{"compound": "C16H14S2", "space_group": "P-1", "method": "r2SCAN+rVV10", "avg. Bader charge (C) [e]": -0.04, "avg. Bader charge (H) [e]": 0.04, "avg. Bader charge (S) [e]": 0.01}
{"compound": "VMo2NiP4", "space_group": "P-3m1", "method": "r²SCAN", "modulus of the molybdenum nuclear quadrupole coupling e²Qq/h [MHz]": 1.64, "highest pure quadrupole resonance frequency of molybdenum [MHz]": 0.492, "EFG tensor eigenvalue V_zz for Ni [×10²¹ V/m²]": -2.34, "Ni-site field-gradient asymmetry parameter": 0.02, "modulus of the nickel nuclear quadrupole coupling e²Qq/h [MHz]": 9.16, "highest pure quadrupole resonance frequency of nickel [MHz]": 4.58}
{"compound": "K4SnO4", "space_group": "P-1", "method": "HSE06", "calculated E_gap [eV]": 4.01}
{"compound": "Sr3Cu2Sn7", "space_group": "Cmmm", "method": "r²SCAN", "calculated E_gap [eV]": 0.00}
{"compound": "rhombohedral lithium iron(III) phosphate", "method": "r2SCAN+U", "in-plane (ab) electron effective mass [m_0]": 48}
{"compound": "Zr2CuAl8", "space_group": "P4/mmm", "method": "r²SCAN", "reflectance dip wavelength [nm]": 530, "reflectivity at the dip [%]": 50}
{"compound": "ZrCu2P2", "space_group": "P-3m1", "method": "r²SCAN", "reflectance at 450 nm [%]": 48, "reflectance at 550 nm [%]": 45, "reflectance at 633 nm [%]": 43, "reflectance at 650 nm [%]": 43}
{"compound": "KCaAsCl6", "space_group": "P312", "method": "r2SCAN+rVV10", "occupied Cl 3p band center relative to the valence band maximum [eV]": -1.80}